Simulation summary

BLYP run on Ca2MgZn3 (R-3m) finished: density of states within about 0.2 eV of the Fermi level = 0.686 states/eV per atom
WC run on cubic Pt₃Nb (Pm-3m, cubic), on the lattice of NbRh3 finished: density of states within about 0.2 eV of the Fermi level = 1.230 states/eV per atom, mean Fermi velocity = 2.775 10⁵ m/s
HSE06 run on rhombohedral NbRbO₃ (R3m, rhombohedral) finished: calculated band gap = 4.00 eV
r2SCAN run on rhombohedral Ge₃Si₅ (R3m, rhombohedral) finished: formation energy = 0.01 eV/atom
r2SCAN run on tetragonal FePdOTe (P4/nmm, tetragonal) (remark: doubtful: it relaxed to a cell whose proportions differ from the given one's by over 8%) finished: volume = 17.1 Å³/atom
LDA run on HfSTe (P3m1) finished: volume = 24.6 Å³/atom
DD-r²SCANH run on orthorhombic Ta₂Ba₂O₇ (Imma, orthorhombic), +1.2% shear strain between [001] and [010] finished: calculated smallest direct gap = 5.449 eV
PBEsol run on tetragonal BiCdSrF (P4/nmm, tetragonal), -1% uniaxial strain along [110] finished: energy relative to the unstrained cell = 0.328 meV/atom, uniaxial stress, positive in tension = -0.445 GPa